{"formula": "MgCu", "sg": "P4mm", "xc": "r2SCAN", "density of states within about 0.4 eV of the Fermi level [states/eV per atom]": 0.297}
{"formula": "WMoCuAl5", "sg": "P4/mmm", "case": "hafnium-on-tungsten substitution, 1/4 substitution", "xc": "PBE", "density of states within about 0.4 eV of the Fermi level [states/eV per atom]": 0.270}
{"formula": "WMo", "sg": "P4/mmm", "case": "with +0.75% equibiaxial strain applied parallel to (001)", "xc": "LDA", "density of states within about 0.4 eV of the Fermi level [states/eV per atom]": 0.564}
{"formula": "CoBi3", "sg": "Pnma", "case": "In substituting for Bi (site 3 of 3), 4.17% In", "xc": "PBE", "density of states within about 0.4 eV of the Fermi level [states/eV per atom]": 0.653}